r2SCAN gives ZrB2 [No. 191] (AlB2 structure, sheared on the (10-11) plane in the [-12-10] direction, all other stresses zero) a true shear stress at a shear strain of 29.8% of 7.41 GPa.
RPBE predicts that Fe [Im-3m] (in shear on (110) along [1-11], other stresses relaxed) (remark: functionals differ widely for this metal) has a true shear stress at a shear strain of 1.4% of 0.92 GPa, a true shear stress at a shear strain of 3.5% of 2.20 GPa, a true shear stress at a shear strain of 7% of 3.93 GPa, a true shear stress at a shear strain of 10.5% of 5.33 GPa, a true shear stress at a shear strain of 14% of 6.11 GPa and a true shear stress at a shear strain of 17.5% of 6.19 GPa.
r2SCAN gives TaN [P-6m2] (WC-type structure, in shear on (10-10) along [-12-10], other stresses relaxed) a true shear stress at a shear strain of 21% of 41.6 GPa, a true shear stress at a shear strain of 24.5% of 44.3 GPa, a true shear stress at a shear strain of 28% of 45.2 GPa and a true shear stress at a shear strain of 31.5% of 43.8 GPa.
r2SCAN gives an ordered alloy formed by replacing 1 out of every 8 Si atoms with Sn in Si [No. 227] (P-43m Si7Sn cell, zero net charge, (111)[11-2] shear deformation with all other strains free to relax) a true shear stress at a shear strain of 21% of 6.76 GPa, a true shear stress at a shear strain of 24.5% of 7.09 GPa, a true shear stress at a shear strain of 28% of 7.32 GPa, a true shear stress at a shear strain of 31.5% of 7.39 GPa and a true shear stress at a shear strain of 35% of 7.15 GPa.
r2SCAN gives W [Im-3m] (in shear on (123) along [-1-11], other stresses relaxed) a true shear stress at a shear strain of 19.2% of 18.7 GPa and a true shear stress at a shear strain of 21% of 17.9 GPa.
PBEsol predicts that TiN [No. 225] (shear plane (110), shear direction [1-10], isotropic tension held at 2 GPa, remaining stresses relaxed, with the hydrostatically expanded crystal as the stress and strain reference) has a true shear stress at a shear strain of 1.4% of 3.59 GPa, a true shear stress at a shear strain of 3.5% of 8.72 GPa, a true shear stress at a shear strain of 7% of 16.6 GPa and a true shear stress at a shear strain of 10.5% of 23.6 GPa.
RPBE predicts that AlN [No. 186] (wurtzite phase, under pure shear stress on the (0001) plane in the [1-100] direction) has a true shear stress at a shear strain of 21% of 17.7 GPa, a true shear stress at a shear strain of 24.5% of 19.0 GPa, a true shear stress at a shear strain of 28% of 19.6 GPa, a true shear stress at a shear strain of 31.5% of 19.5 GPa and a true shear stress at a shear strain of 35% of 17.5 GPa.
r2SCAN predicts that Si3N4 [No. 176] (structure type β-Si3N4, shear loading on (01-10) parallel to [2-1-10], other σ_ij = 0) (remark: past the peak, where the crystal may have given way) has a true shear stress at a shear strain of 20.6% of 20.5 GPa.
PBEsol predicts that SiC [P63mc] (4H polytype, in shear on (11-22) along [-1-123], other stresses relaxed) has a true shear stress at a shear strain of 1.4% of 2.40 GPa, a true shear stress at a shear strain of 3.5% of 5.86 GPa, a true shear stress at a shear strain of 7% of 11.2 GPa, a true shear stress at a shear strain of 10.5% of 16.1 GPa, a true shear stress at a shear strain of 14% of 20.3 GPa and a true shear stress at a shear strain of 17.5% of 23.9 GPa.
PBEsol predicts that HfO2 [P21/c] (baddeleyite structure, axes a < b < c, β = 100°, in shear on (011) along [100], other stresses relaxed) has a true shear stress at a shear strain of 14.9% of 12.7 GPa.
RPBE gives TiSi2 [No. 70] (C54 phase, b < a < c, (001)[100] shear, all other stress components relaxed) a true shear stress at a shear strain of 1.4% of 0.98 GPa, a true shear stress at a shear strain of 3.5% of 2.48 GPa, a true shear stress at a shear strain of 7% of 5.07 GPa, a true shear stress at a shear strain of 10.5% of 7.68 GPa, a true shear stress at a shear strain of 14% of 10.0 GPa and a true shear stress at a shear strain of 17.5% of 12.0 GPa.
r2SCAN gives NiAl [No. 221] (fully relaxed (110)[1-11] shear deformation) a true shear stress at a shear strain of 33.9% of 9.47 GPa, a true shear stress at a shear strain of 35% of 9.44 GPa, a true shear stress at a shear strain of 36.8% of 9.18 GPa and a true shear stress at a shear strain of 38.5% of 8.96 GPa.